Computed values

Within rev-vdW-DF2, boron monoselenide (BSe) (space group R-3m, no. 166) (+1.6% (0001) biaxial strain) (remark: without LO-TO splitting) is found to have an ω_max(Γ) of 1025 cm^-1.

Within HSE06, HfTeH2 (space group R3m) (remark: without LO-TO splitting) is found to have an ω_max(Γ) of 1299 cm^-1.

Within HSE06, NaInSnF6 (space group P312, no. 149) is found to have a calculated band gap of 4.44 eV.

Mn3SnAs (space group P-4m2, no. 115) was studied in PBEsol, where its volume per atom equals 18.5 A^3/atom.

CdAg (space group I41/amd, no. 141) (lattice fixed to that of AuAg) was studied in HSE06, where its density of states within about 0.2 eV of the Fermi energy equals 0.256 states/eV per atom and its average electron speed at the Fermi level equals 14.24 10⁵ m/s.

LiPd2Cu9 (space group P-3m1, no. 164) was studied in mBEEF, where its volume per atom equals 12.1 A^3/atom.

YNbSe4 (space group C2/c, no. 15) (-1% (010) biaxial strain) was studied in PET-MAD-S 1.6 (machine-learned potential) (remark: without LO-TO splitting), where its ω_max(Γ) equals 295 cm^-1.

Within PBEsol, Ni2ZrTiO6 (space group R3, no. 146) is found to have a K0 of 184 GPa.

KErS2 (space group R-3m, no. 166) was studied in HSEsol (remark: not the ground state), where its calculated band gap equals 3.03 eV.

Within PBEsol, HfNbNi (space group Ima2, no. 46) (remark: without LO-TO splitting) is found to have an ω_max(Γ) of 290 cm^-1.

Cd5SSeTe3 (space group R3m) was studied in HSE06 (remark: without LO-TO splitting), where its ω_max(Γ) equals 271 cm^-1.

Within PBEsol, MgHfIrZn (space group F-43m, no. 216) is found to have a density of states within about 0.2 eV of the Fermi energy of 0.549 states/eV per atom, an average electron speed at the Fermi level of 4.873 10⁵ m/s, a Hill-averaged shear modulus GH of 51.45 GPa, a Young's modulus E in the Hill approximation of 138.0 GPa, an elastic tensor component C11 of 177.7 GPa and an elastic tensor component C12 of 128.2 GPa.